Computed values

rhombohedral TlCaSeBr (space group R3m) by r²SCAN+rVV10 → CBM effective mass 1.14 m_e
orthorhombic ordered RbSr0.5Ca0.5As0.5P0.5 (space group Pmm2), 1/1 superlattice by DFT (PBEsol) → CBM effective mass 0.24 m_e